With r2SCAN meta-GGA, we obtain for SrZrP2O8 (C2/m, no. 12) (on the lattice of BaZrP2O8) a computed band gap of 4.67 eV.
With DFT (PBEsol), we obtain for Cs2SrOsO6 (Fm-3m, no. 225) (remark: without LO-TO splitting) a highest phonon wavenumber at q = 0 (without LO–TO splitting) of 814 cm-1.
With WC, we obtain for Ti2Nb2CN3 (P4mm, no. 99) a computed band gap of 0.00 eV.
With vdW-DF2, we obtain for CsSrCO3F (P-6m2, no. 187) (remark: doubtful) a directionally averaged hole effective mass (harmonic mean) of 2.232 m_e.
With r2SCAN-L, we obtain for TiNbCN (P-3m1, no. 164) a ΔHf of -0.99 eV/atom.
With r2SCAN+D3(BJ), we obtain for Hg2OTe (I-42d, no. 122) a V/N of 24.6 A^3/atom.
Calculations on RbGaGeBr2Cl4 (C2, no. 5) with DFT-LDA yield an electron band mass of 0.79 m_e.
Calculations on Sr2Zn2In2GaSn3 (C2) with rev-vdW-DF2 yield a V/N of 27.2 A^3/atom.
With DFT (PBEsol), we obtain for 9R-BaSiO3 (+2.4% biaxial strain in the (11-20) plane, other dimensions held) an energy relative to the unstrained structure of 14.99 meV per atom and an average of the two in-plane principal stresses (tension taken as positive) of 8.050 GPa.
Calculations on In2Si2O7 (C2/m) with DFT-LDA yield a ΔHf of -2.55 eV/atom.
Calculations on NbZrTi2N4 (Pmm2, no. 25) with r2SCAN meta-GGA yield a V/N of 10.4 A^3/atom.
With SevenNet-l3i5 (machine-learned potential), we obtain for ordered Si0.5Ge0.125Sn0.375 (Cm, no. 8) (-2% uniaxial strain along [100]) an energy relative to the unstrained structure of 2.361 meV per atom and a uniaxial stress σ (positive in tension) of -1.446 GPa.